Simulation summary

When Mo on Hf's site in monoclinic HfO2 [P21/c] (charge -1, spin 3/2, about C1 symmetry, nucleus: Hf with 7 O at 2.05 to 2.24 Å, 3.16 Å from the atom with the most spin) is calculated with hybrid DFT (HSE06) (remark: hardly checked against measurements for such a metal; the isotropic part lacks core polarization), the isotropic hyperfine coupling constant of ¹⁷⁷Hf is 7.57 MHz and the axial part (A∥ − A_iso)/2 of the ¹⁷⁷Hf hyperfine tensor is -0.17 MHz. We ran harmonic transition-state theory on rev-vdW-DF2 on the reaction Al(CH3CH(CH2)CH3)3* → Al(CH3CH(CH2)CH3)2* + CH3CH(CH2)CH3* on Al-terminated θ-CuAl2(001) precovered with 1.6 CH3CH(CH2)CH3 per nm² (1.83 nm² cell) (remark: this method missed its lab check on clean surfaces' barriers; the layer rearranges into a lower form than its reference; an adsorbed state may be short-lived; it may split as it lands; counts from the reactant's rearranged layer; the top may be too high, as its layer is in a higher form than the reactant's; no saddle, as the path falls straight to the products; may be too fast, as any rise to the separated fragments isn't counted) and found that its log10(k_f/s⁻¹) at 200 °C is 9.9, its log10(k_f/s⁻¹) at 300 °C is 10.3 and its log10(k_f/s⁻¹) at 400 °C is 10.6. When dissociative electron attachment to gas-phase TeCl(NCO) producing TeCl⁻ and NCO is calculated with r2SCAN-D4//ωB97X-D3(BJ) (remark: not checked against measurements), the thermodynamic threshold (T = 0 K) is 0.15 eV. When a Zn atom (bonded to 3 O and 1 H; to 4 O without the defect; 1.98 Å from the defect) at an O vacancy holding one H (charge +1; as H on metal; the missing O was bonded to 2 Ga and 1 Zn; nearest metals Ga at 1.8 Å, Zn at 2.0 Å, Ga at 2.7 Å, Zn at 3.1 Å and Zn at 3.6 Å) in amorphous InGaZnO4 of low density (5.24 g/cm³) is calculated with HSE06 on r2SCAN geometries (remark: such values missed their lab check; a learned potential made the glass), the ⁶⁷Zn quadrupole coupling C_Q (eQV_zz/h) is 36.9 MHz. We ran PBE0-D3(BJ) on the gas-phase reaction PtCl2(PMe3)2 → PtCl2(PMe3) + PMe3 and found that its Pt-P bond length to the leaving ligand in the reactant is 2.292 Å, its total Wiberg-Mayer bond order to the leaving ligand is 0.53, its relaxed bond stiffness (inverse compliance) of the bond being cleaved is 178 N/m, its Bader charge of the leaving ligand in the reactant is 0.43 e and its electronic dissociation energy to frozen fragments is 261 kJ mol⁻¹. When rutile TiO2 with 1 Hf for Ti in 8 formula units ((110) film clamped to the lattice of MoO2, space group Cm, the ideal rutile cell's axes a ≤ b, single domain at 0 K and fixed strain) is calculated with r2SCAN+rVV10 with PBEsol's Born charges and ε∞ (remark: this method missed its lab check; for one orientation of the dopants; the cell is polar, so this may be a frozen ferroelectric's response; undoped rutile TiO2 comes out much too soft), the lowest principal value of the static dielectric constant κ is 30.9, the second-largest eigenvalue of the total (electronic + ionic) dielectric tensor is 72.8 and the largest principal component of the total (electronic + ionic) static dielectric tensor is 72.8. When V_O in amorphous In-Ga-Zn-O (In:Ga:Zn = 2:1:3 at. ratio) (162-atom cell, configuration 4) is calculated with HSE06 (relaxed in HSE06) + transition-state theory with r2SCAN prefactors (remark: a learned potential made the glass; not checked against measurements; corrected for the glass's own relaxation), the activation energy of the defect diffusion coefficient, charge +2, 100–400 °C is 1.60 eV and the base-10 logarithm of the diffusivity prefactor D_0 in cm²/s in the +2 charge state, 100–400 °C is -0.8. When the recoil ejection of NH2 from the surface of rearranged form of α-cristobalite SiO2(101) with NH2 (outward momentum normal to the surface imparted to the entire NH₂ moiety, attached via 1 N–Si bond with its N lying 0.89 Å beneath the topmost atom, 1.63 nm² simulation cell, 0 K) is calculated with r2SCAN molecular dynamics (remark: not checked against measurements), the outward translational energy of desorbed NH₂ (estimated, 6.516 eV recoil) is 0.30 eV and the outward translational energy of desorbed NH₂ (estimated, 7.565 eV recoil) is 1.51 eV. When the gas-phase reaction Ir(allyl)(chd) → Ir(chd) + allyl (chd: 1,3-cyclohexadiene) is calculated with a collision-limit estimate on ωB97M(2)//PBE0-D3(BJ) (remark: not checked against measurements), the upper limit of log10 k∞ (k∞ in s⁻¹) at 200 °C is -26.7, the upper limit of log10 k∞ (k∞ in s⁻¹) at 300 °C is -18.6 and the upper limit of log10 k∞ (k∞ in s⁻¹) at 400 °C is -12.8. We ran HISS on an interstitial N₂ molecule in 4:2:3 amorphous In-Ga-Zn oxide (ratio In:Ga:Zn) (at a site beside a void where it rests at charge 0 as an N2 molecule, with N bonded to Zn at 2.23 Å, and N bonded to Zn at 2.36 Å, Fermi level at the conduction band minimum, against N2 gas) (remark: a learned potential made the glass; not checked against measurements; without dispersion; one site in one model) and found that its energy required to form the defect in charge state 0 is 1.66 eV. When a substitutional tungsten impurity at the gallium site in Ga1 P1 (1 × 10^20 defects per cm^3, each with charge +1 and 2 unpaired electrons, no phonon scattering by free carriers) is calculated with r2SCAN + T-matrix and Boltzmann transport (remark: this method missed its lab check on dopants that give free carriers; the defect's scattering is probably a little low; leaves out scattering by the defect's spin or reorientation), the κ_L at 200 K is 51.2 W/m-K, the κ_L at 400 K is 29.1 W/m-K and the κ_L at 600 K is 21.1 W/m-K. We ran r2SCAN+rVV10 on zinc blende AlN with compensating cation and N vacancies on 4.17% and 4.17% of their respective sites (no applied stress or strain, modeled with an Al₄₆N₄₆ cell) (remark: not checked against measurements) and found that its energy relative to the wurtzite phase is 83.3 meV per formula unit. We ran rev-vdW-DF2//r2SCAN+rVV10 on the etch step (*Ge)GeCl3 → *GeCl + GeCl2(g) (GeCl2 leaving; once the site has reacted with 2 HCl) on mono-Cl-terminated Ge(100)-(2×1) (one Cl bonded to each dimer atom) (1.28 nm² supercell) (remark: r2SCAN+rVV10 missed its lab check on barriers; includes the strain of a crowded layer) and found that its reaction barrier is 0.71 eV and its reverse barrier from the adsorbed products is 0.79 eV. We ran r2SCAN+rVV10 on one B atom on free-standing monolayer h-BN with a single N vacancy (the relaxed defect's two sides differ, and one is called the upper) (remark: barely checked against measurements) and found that its binding energy at the most stable site (relative to the free atom, positive if bound) is 6.96 eV and its energy relative to an adatom on the pristine sheet (at its deepest site) is -6.33 eV. We ran PBE0-D3(BJ)//ωB97X-D3(BJ) on the gas-phase electron-impact dissociative ionization WF₃Cl₂ + e⁻ → F⁺ + WF₂Cl₂ + 2e⁻ (remark: not checked against measurements) and found that its thermodynamic threshold (T = 0 K) is 22.16 eV. We ran HSE06 + Boltzmann transport with a constant relaxation time on cubic Ti₂C (DFT-r2SCAN optimised crystal structure) (remark: the same calculation in r2SCAN missed its lab check on Hall coefficients for a constant mean free path) and found that its ordinary R_H (295 K, B → 0) is 0.530 ×10⁻¹⁰ m³/C.